Calculated properties

crystal & system & theory & remark & result \\
\hline
Si(100)-(2×1):Cl with one Cl on each dimer atom & etch step (*Ge)(*Si)(*SiCl)SiCl + HCl(g) → (*Ge)(*Si)SiCl2 + *SiHCl (HCl breaking the Si-Si dimer bond; Ge in place of one of the site's Si neighbours), surface area of 1.18 nm² per cell & rev-vdW-DF2//r2SCAN+rVV10 & not checked against measurements & adsorption energy of the unreacted molecule (negative = exothermic) -0.14 eV; reaction energy ΔE_r from the isolated reactants to the product -0.05 eV \\
am-HfO2 with 6.7 F per nm² of surface & etch step HBr(g) → Br (on 1 Hf) + H (on 1 O) (HBr splitting its H-Br bond, starting over Hf and O), surface area of 1.19 nm² per cell & r2SCAN+rVV10 & not checked against measurements; one patch of a glass that a learned potential made; the surface is metastable, as it has a lower form & adsorption energy of the unreacted molecule (negative = exothermic) -0.58 eV; reaction energy ΔE_r from the isolated reactants to the product -1.15 eV \\
otherwise H-passivated Ge(110) surface & reaction SiH3CH3(g) → SiH3* + CH3* (dissociative adsorption) at two bonded surface atoms (bare Ge and bare Ge), A = 1.36 nm² per surface cell & HSE06-D3(BJ)//r2SCAN+rVV10 with a CCSD(T) cluster correction & not checked against measurements & precursor-state adsorption energy before reaction (negative = bound) -0.44 eV; overall reaction energy, from the separated reactants to the product -1.68 eV \\
stepped Si(001)-(2×1) with rebonded SB steps, H-terminated except at the reaction site & reaction SiH3CH3(g) → SiH2CH3* + H* (dissociative adsorption) at two neighbouring rebonded atoms at a step's foot (bare Ge and bare Ge), A = 4.73 nm² per surface cell & RPBE//r2SCAN+rVV10 & not checked against measurements & precursor-state adsorption energy before reaction (negative = bound) 0.02 eV; overall reaction energy, from the separated reactants to the product -1.39 eV \\